Computed values

According to harmonic transition-state theory on optB88-vdW//rev-vdW-DF2, MoO₂I₂(a) → MoO₂I(a) + I(a) on the Mo(321) surface with a preadsorbed silicon density of 5.4 atoms/nm² (simulation cell of 1.11 nm² in the surface plane) (remark: the same calculation in rev-vdW-DF2 missed its lab check on clean surfaces' barriers; it may split as it lands; may be too fast, as any rise to the separated fragments isn't counted) has a 200 °C forward rate constant, log10(k/s⁻¹) of 9.6, a 300 °C forward rate constant, log10(k/s⁻¹) of 10.1 and a 400 °C forward rate constant, log10(k/s⁻¹) of 10.4.
According to DD-PBE0 on HSE06 geometries, a vanadium dopant on an Al site in wurtzite AlN (P6₃mc, no. 186) (charge +1, spin 1/2, about Cs symmetry, nucleus: Al with 4 N at 1.88 to 1.93 Å, 3.13 Å from the atom with the most spin, mean of 2 alike) (remark: sensitive to the k-mesh; the isotropic part lacks core polarization) has a ²⁷Al Fermi contact coupling A_iso of 9.85 MHz and an axial part b of the aluminum-27 hyperfine interaction (A∥ = A_iso + 2b) of 1.18 MHz.
According to harmonic transition-state theory on r2SCAN+rVV10//rev-vdW-DF2, the reaction Al(C2H5)2(dmap)* → Al(C2H5)2* + dmap* on Al/Cu-terminated η2-CuAl(001) (axes b < c < a) (dmap: 1-dimethylamino-2-propoxide) (remark: the same calculation in rev-vdW-DF2 missed its lab check on barriers; no saddle was found on the path) has a 200 °C forward rate constant, log10(k/s⁻¹) of 3.9, a 300 °C forward rate constant, log10(k/s⁻¹) of 5.9, a 400 °C forward rate constant, log10(k/s⁻¹) of 7.2, a log10 of the backward rate constant in site⁻¹ s⁻¹ at 300 °C and unit coverages of 9.7 and a log₁₀ of the surface reaction probability per collision from the gas phase at 300 °C of 0.0.
According to ωB97M-V/SMD//B3LYP-D4, the first transition state in the aqueous cleavage of the Si-O bond of Si(OH)3-OSi(NH2)3 (a cluster model of silicon oxynitride) by HF2⁻ (3 further explicit waters, etchant at 1 mol/L, associative path; at this point: Si-F forms) has a Wiberg bond index of the Si–O bond to the leaving group of 0.69, an IAO charge on the central Si atom of 1.92 e, a leaving-oxygen IAO charge of -1.01 e and a WBI(Si–F, forming) of 0.20.
At the r2SCAN level, an O atom (bonded to 3 In and 1 Zn; to 4 In without the defect; 2.92 Å from the defect) at an O vacancy (charge +2; the missing O was bonded to 4 In; nearest metals In at 2.0 Å, In at 2.5 Å, In at 2.9 Å, In at 3.0 Å and Zn at 3.2 Å) in amorphous In-Zn-O with In:Zn = 5:1 (remark: such values missed their lab check; a learned potential made the glass; includes a lasting rearrangement of the glass) shows a ¹⁷O quadrupolar coupling constant C_Q of -3.40 MHz and an asymmetry parameter η of the electric field gradient tensor of 0.19.
At the HSE06 on r2SCAN+rVV10 geometries level, wurtzite AlN with 25% Mg and 8.33% W on the cation sublattice (fully relaxed, single Al₃₂Mg₁₂W₄N₄₈ SQS) (remark: this method missed its lab check) shows a theoretical band gap E_g (counting any defect levels) of 1.4 eV.
At the HSE06 on HSE06+D3(BJ) geometries level, an O atom (bonded to 4 Hf at 2.06 to 2.44 Å; 4.2 Å from the defect's centre; 4.0 Å into the amorphous HfO2 from the other interface) at an O vacancy (charge +2; 6.1 Å into the amorphous HfO2 from the interface) in a stack of a-HfO₂/ML-MoS₂ (remark: one small model of the interface; includes a wider rearrangement of the stack) shows an O IAO charge (ground state) of -0.75 e.
At the r2SCAN ΔSCF on r2SCAN+rVV10 geometries level, an O atom (bonded to H, and to Si of the surface) of intact adsorbed OH on amorphous SiO2 with 4.1 Si-CH3 per nm² (coverage 0.69 per nm²) (remark: not checked against measurements; one small patch, and a learned potential made the glass; at best metastable, as a reacted form is lower; a bond of the surface opens) shows an O 1s binding energy shift relative to O bonded to 2 H in gas-phase H₂O of -2.51 eV, an O 1s initial-state shift vs. O bound to 2 H in H₂O(g) of -0.43 eV and a screening contribution to the O 1s binding energy shift with respect to O bound to 2 H atoms in gaseous H₂O of -2.08 eV.